{"compound": "YInS3", "space_group": "P2_1/m, No. 11", "method": "r²SCAN with spin–orbit coupling", "band gap Eg including spin-orbit coupling (r2SCAN) [eV]": 2.39}
{"compound": "Ba2FeReO6", "space_group": "I4/mmm, No. 139", "method": "r²SCAN+U", "absorptive part of the interband relative permittivity at 0.5 eV": 0.75, "absorptive part of the interband relative permittivity at 0.75 eV": 0.33, "absorptive part of the interband relative permittivity at 1 eV": 1.3, "absorptive part of the interband relative permittivity at 1.25 eV": 7.2, "absorptive part of the interband relative permittivity at 1.5 eV": 1.7, "absorptive part of the interband relative permittivity at 2 eV": 0.20}
{"compound": "CaGaO(BO3)", "space_group": "Ccc2, No. 37", "method": "r²SCAN", "Ga quadrupolar coupling magnitude [MHz]": 15.6, "highest zero-field quadrupole resonance frequency of the Ga nuclei [MHz]": 8.87, "EFG Vzz (B) [×10²¹ V/m²]": 2.60, "asymmetry parameter of the electric field gradient at B": 0.24, "B quadrupolar coupling magnitude [MHz]": 2.55, "highest zero-field quadrupole resonance frequency of the B nuclei [MHz]": 1.29}
{"compound": "C6H6Br3N", "space_group": "P2_1/m, No. 11", "method": "r²SCAN+rVV10", "formation energy [eV per atom]": -0.11}
{"compound": "BaIr2Ge2", "space_group": "P2_1/c, No. 14", "method": "r²SCAN", "atomic volume [Å3/atom]": 21.9}
{"compound": "Ba2AgZnSn2", "space_group": "P-6m2, No. 187", "method": "r²SCAN", "rigidity modulus [GPa]": 23.1, "Young's modulus E [GPa]": 57.9, "Poisson's coefficient ν": 0.26, "calculated density [g/cm3]": 5.84, "bulk modulus under hydrostatic loading [GPa]": 38.3, "universal anisotropy factor AU": 0.13}
{"compound": "BaCaRu2Ge2", "space_group": "P4mm, No. 99", "method": "r²SCAN", "average Bader volume of Ba [Å3]": 30.9, "average Bader volume of Ca [Å3]": 17.0, "average Bader volume of Ru [Å3]": 20.1, "average Bader volume of Ge [Å3]": 26.8}
{"compound": "La17Al4V9N33", "space_group": "F-43m", "method": "r²SCAN", "magnetic moment [μB/atom]": 0.00}
{"compound": "Mg2Cu2In", "space_group": "P4/mbm, No. 127", "method": "r²SCAN", "EFG Vzz (Mg) [×10²¹ V/m²]": 1.02, "asymmetry parameter of the electric field gradient at Mg": 0.60, "Mg quadrupolar coupling magnitude [MHz]": 4.90, "highest zero-field quadrupole resonance frequency of the Mg nuclei [MHz]": 1.38, "EFG Vzz (Cu) [×10²¹ V/m²]": -2.68, "asymmetry parameter of the electric field gradient at Cu": 0.96}
{"compound": "ZnIn2TeSe3", "space_group": "P1", "method": "r²SCAN+rVV10", "rate of change of the band gap with pressure [meV/GPa]": 23.9, "calculated change in band gap per unit volumetric strain [eV]": -0.86, "calculated volume deformation potential of the minimum direct band gap [eV]": -0.86, "bulk modulus under hydrostatic loading [GPa]": 36.0}
{"compound": "Na2CoTeO6", "space_group": "Cc, No. 9", "method": "r²SCAN+U", "n(O 2p) per atom summed over filled states": 5.0, "normalized first moment of the occupied O 2p projected density of states about the VBM [eV]": -2.30}
{"compound": "CrSbSe3", "space_group": "P2_1/m, No. 11", "method": "r²SCAN+rVV10", "in-plane me* [mₑ]": 0.52, "electron density-of-states effective mass [mₑ]": 0.68, "conduction band effective density of states Nc at 300 K [cm^-3]": 1.4e+19, "energy separation to the next conduction band of the same spin [eV]": 0.04, "exchange splitting between the conduction band minima of the two spin channels [eV]": 0.71, "hole mass [mₑ]": 0.53}
{"compound": "SrPt2In7", "space_group": "I4/mmm", "method": "r²SCAN", "calculated fundamental gap including spin–orbit effects [eV]": 0.00}
{"compound": "Mg4Pd5Au", "space_group": "P4/mmm, No. 123", "method": "r²SCAN", "mean imaginary part of the interband dielectric function from 800 to 2500 nm": 23}
{"compound": "ScRuRhGa", "space_group": "Pmmm", "method": "r²SCAN", "remark": "metallic, and in good metals electrons carry most of the heat", "ratio of bulk modulus to shear modulus": 2.30, "longitudinal elastic wave velocity (vl) [km/s]": 5.66, "shear wave velocity [km/s]": 2.97, "average speed of sound [km/s]": 3.32, "TD [K]": 403, "minimum lattice thermal conductivity [W m-1 K-1]": 1.1}
{"compound": "NiRh3As2", "space_group": "Ibam, No. 72", "method": "r²SCAN", "absorptive part of the interband relative permittivity at 0.5 eV": 33, "absorptive part of the interband relative permittivity at 0.75 eV": 22, "absorptive part of the interband relative permittivity at 1 eV": 19, "absorptive part of the interband relative permittivity at 1.25 eV": 26, "absorptive part of the interband relative permittivity at 1.5 eV": 28, "absorptive part of the interband relative permittivity at 2 eV": 20}